{"compound": "Ag solute at the fcc Cu Σ3 (112)[1-10] STGB", "system": "substitutional solute on the Cu site, 1.6 atoms nm⁻²", "method": "LAK + Landauer transport", "remark": "the same calculation in r2SCAN missed its lab check on pure metals' clean boundaries; may not be converged", "solute-induced increase in specific grain boundary resistance [fΩ m²]": 0.022, "specific resistance [fΩ m²]": 0.132, "average probability of electron reflection [%]": 12.9, "Landauer conductance per unit cross-sectional area [×10¹⁵ S/m²]": 0.9798}
{"compound": "S at the Σ3 (112)[1-10] symmetric tilt grain boundary (coherent twin) in bcc Mo", "system": "substituting for Mo, 1.37 solute atoms per nm²", "method": "PBEsol + Landauer transport", "remark": "the same calculation in r2SCAN missed its lab check on pure metals' clean boundaries; may not be converged", "solute-induced increase in specific grain boundary resistance [fΩ m²]": 0.1, "specific resistance [fΩ m²]": 0.748, "average probability of electron reflection [%]": 48.1, "Landauer conductance per unit cross-sectional area [×10¹⁵ S/m²]": 0.6433}
{"compound": "oxygen at the asymmetric (10 -6 -4 1)/(8 -6 -2 -9) grain boundary with 70° misorientation in hexagonal close-packed ruthenium", "system": "minimum-energy arrangement found, solute density 3.97 atoms nm⁻²", "method": "LAK + Landauer transport", "remark": "the same calculation in r2SCAN missed its lab check on pure metals' clean boundaries; the solute changed the boundary's structure; a lower structure may exist", "solute-induced increase in specific grain boundary resistance [fΩ m²]": 0.132, "specific resistance [fΩ m²]": 0.897, "average probability that an electron coming from the (10 -6 -4 1) grain is reflected [%]": 56.0, "average probability that an electron coming from the (8 -6 -2 -9) grain is reflected [%]": 61.3, "Landauer conductance per unit cross-sectional area [×10¹⁵ S/m²]": 0.6537}
{"compound": "Co at the Σ11 (113)[1-10] symmetric tilt grain boundary in fcc Ir", "system": "substituting for Ir, 2.72 solute atoms per nm²", "method": "r2SCAN + Landauer transport", "remark": "this method missed its lab check on pure metals' clean boundaries; the functionals differ widely on the added resistance; what a magnetic solute adds depends strongly on the functional; may not be converged", "solute-induced increase in specific grain boundary resistance [fΩ m²]": 0.098, "specific resistance [fΩ m²]": 0.382, "average probability of electron reflection [%]": 43.8, "Landauer conductance per unit cross-sectional area [×10¹⁵ S/m²]": 1.145}
{"compound": "Ru substituting for Al at the Σ3 (112)[1-10] symmetric tilt grain boundary in CsCl-type RuAl", "system": "1.15 solute atoms per nm²", "method": "r2SCAN + Landauer transport", "remark": "this method missed its lab check on pure metals' clean boundaries; may not be converged", "solute-induced increase in specific grain boundary resistance [fΩ m²]": 0.176, "specific resistance [fΩ m²]": 0.831, "average probability of electron reflection [%]": 53.1, "Landauer conductance per unit cross-sectional area [×10¹⁵ S/m²]": 0.6389}
{"compound": "Sn_Ni at the Σ5(310)[001] STGB in NiAl (CsCl structure)", "system": "solute coverage 1.29 atoms/nm²", "method": "r2SCAN + Landauer transport", "remark": "this method missed its lab check on pure metals' clean boundaries; may not be converged", "solute-induced increase in specific grain boundary resistance [fΩ m²]": 0.093, "specific resistance [fΩ m²]": 0.668, "average probability of electron reflection [%]": 40.1, "Landauer conductance per unit cross-sectional area [×10¹⁵ S/m²]": 0.5997}
{"compound": "H at the Σ11 (113)[1-10] symmetric tilt grain boundary in fcc Rh", "system": "at interstitial sites, 1.19 atoms nm⁻² of solute", "method": "LAK + Landauer transport", "remark": "the same calculation in r2SCAN missed its lab check on pure metals' clean boundaries; may not be converged", "solute-induced increase in specific grain boundary resistance [fΩ m²]": 0.005, "specific resistance [fΩ m²]": 0.191, "average probability of electron reflection [%]": 31.2, "Landauer conductance per unit cross-sectional area [×10¹⁵ S/m²]": 1.637}